Compound; Symmetry; System; Method; Remark; Result
LiRhAl2; Fm-3m; +2% biaxial strain in the (001) plane; DFT-PBEsol; without LO-TO splitting; maximum zone-center phonon frequency (no LO-TO splitting) 451 cm⁻¹
CsPbI3; #221; external pressure of 2 GPa; HSE06@PBE; -; calculated minimum direct band gap 1.402 eV
MoTe2; -; 2D sheet; PW91; -; calculated electronic band gap 1.1 eV
Cd3B2Sn3C2; P-6m2; -0.8% biaxial strain in the (0001) plane; DFT (LDA); doubtful; density of states within about 0.2 eV of the Fermi energy 0.285 states/eV per atom
ScY2AlO6; #146; -; DFT (LDA); -; mean atomic volume 12 Å³ per atom
Na2VAlO4; C2/m; no spin; DFT-PBE; -; "a 10.98 Å; cell parameter along the b axis 2.863 Å; length of lattice vector c 5.194 Å; mass density 3.880 g/cm^3; average nearest-neighbor distance 2.059 Å"
Cs2AgGaCl6; #123; external pressure of 3 GPa; DFT-PBEsol; -; mean atomic volume 24 Å³ per atom
scheelite HfGeO4; -; -0.5% axial strain in the [100] direction; RPBE; doubtful; hole effective mass m_h* harmonically averaged over directions 1.477 m_e
ordered GeS0.75Se0.25; -; 2D sheet, same cell size and shape as Sn4S3Se; r2SCAN+rVV10; -; EA 4.0 eV
WMo4As3P2; Cm; -2% biaxial strain in the (010) plane; DFT-PBE; -; "a 14.09 Å; cell parameter along the b axis 3.370 Å; length of lattice vector c 6.497 Å; mass density 9.251 g/cm^3; average nearest-neighbor distance 2.464 Å; min. Mo–1NN distance 2.427 Å"
ScTaO4; Cmc21; -; DFT-PBE; -; average electron effective mass 2.20 m_e
ordered Ta0.5Nb0.5B; #38; -; PET-OMAD-S (machine-learned potential); -; mean atomic volume 11 Å³ per atom